DFT results

C10H12I4N2Pb (P2_1/c) by r2SCAN+rVV10 -> elastic modulus c46 -0.4 GPa